DFT results

Compound & Case & Method & Remark & Al(film)–Al(electrode) contacts per unit interface area [per nm²] & Shortest contact length between film Al and electrode Al atoms [Å] & avg. film-to-electrode Al–Al contact length [Å] \\
\hline
wurtzite AlN(0001) thin-film capacitor with its top and bottom Al(110) electrodes shorted together & 8 cation planes thick, fcc Al strained to fit the film, abrupt single-domain model, at the interface that the polarization points toward & r²SCAN+rVV10 & not checked against measurements & 9.6 & 2.64 & 2.69 \\